Simulation summary

According to py-sc-fermi, on r2SCAN's energies with HSE06's band edges, BaSr3Ti2O8 (Amm2) (put: donor, on: cation, density: saturated, kelvin: 300, level: hse06-edges) (remark: or more) has a log10 of the dissolved donor atoms per cm³ of 20.9.
At the py-sc-fermi, on r2SCAN's energies with HSE06's band edges level, monoclinic Ca2WO5 (P21/c, no. 14) (remark: or more) shows a log10 of the dissolved donor atoms per cm³ of 21.4.